[Hg(NH2OH)2(H2O)3]²⁺ dissolved in water, distorted square pyramidal, singlet, ligand bound by 2 amine N, protonated at O on N ×2; ligand, in any protonation state: hydroxylamine
functional: ωB97M-V/SMD//B3LYP-D4 with no outer waters
intrinsic atomic orbital charge on Hg: 1.37 e
mean intrinsic atomic orbital charge per NH2OH ligand: 0.20 e
mean intrinsic atomic orbital charge per water ligand: 0.08 e
intrinsic atomic orbital charge on the most positive H: 0.434 e